Computed values

LDA+U run on In3GaP4O16 (C2) finished: electron effective mass = 0.31 m_e
rVV10 run on C2H5F6N2Bi (P21/c) finished: bulk modulus = 13 GPa
PBEsol run on hexagonal Pd₃InSn₂ (#191) finished: density of states within about 0.2 eV of the Fermi level = 0.275 states/eV per atom, shear modulus (Hill average) = 45.44 GPa, Young's modulus (Hill average) = 121.0 GPa, elastic constant C11 = 182.5 GPa, elastic constant C12 = 94.29 GPa, elastic constant C13 = 77.10 GPa
r2SCAN-L run on rhombohedral CuBi₂PtO₆ (#146) finished: magnetic moment = 0.10 μB/atom
r²SCAN run on orthorhombic IrCuS₄ (#65) finished: density of states within about 0.2 eV of the Fermi level = 0.907 states/eV per atom
SevenNet-l3i5 (machine-learned potential) run on hexagonal CaCo₅ (#191) finished: shear modulus (Hill average) = 37.64 GPa, Young's modulus (Hill average) = 102.2 GPa, elastic constant C11 = 149.5 GPa, elastic constant C12 = 98.31 GPa, elastic constant C13 = 91.55 GPa, elastic constant C33 = 238.5 GPa
OFR2 run on trigonal CrVZrN₃ (#156), +1.5% biaxial strain in the (0001) plane, other dimensions held (remark: doubtful) finished: density of states within about 0.2 eV of the Fermi level = 0.573 states/eV per atom, spin polarisation near the Fermi level = -36.97 %, largest spin moment on one atom = 2.490 μB
LDA run on trigonal Mn₆CN₂ (#162), at 15 GPa (remark: doubtful: it relaxed to a cell whose proportions differ from the given one's by over 8%) finished: volume = 8.3 Å³/atom
PBEsol run on orthorhombic Pt₄NiAl₂Si₃ (#38) (remark: doubtful) finished: density of states within about 0.2 eV of the Fermi level = 0.311 states/eV per atom
PBEsol run on orthorhombic Ba₂SrY₃Ag₃Al₃ (#44) finished: volume = 26.9 Å³/atom
MGGAC run on tetragonal YBiO₄ (#141) (remark: doubtful) finished: hole mass (harmonic mean over directions) = 1.304 m_e
LDA run on triclinic C₂₈H₂₄N₂O₄Te₄ (#2) (remark: doubtful: it includes the strain energy of another functional's geometry) finished: formation energy = -0.10 eV/atom
TM run on cubic AlPd₃ (#221) finished: density of states within about 0.2 eV of the Fermi level = 0.807 states/eV per atom, mean Fermi velocity = 3.474 10⁵ m/s
LDA run on B2 CuTi (#221) finished: computed band gap = 0.00 eV
HSE06 run on NaCl-type LuBi (remark: doubtful: it includes the strain energy of another functional's geometry) finished: formation energy = -0.95 eV/atom
HSE03 run on orthorhombic Ta₅Rh (#65), +3% uniaxial strain along [100] finished: volume = 17.3 Å³/atom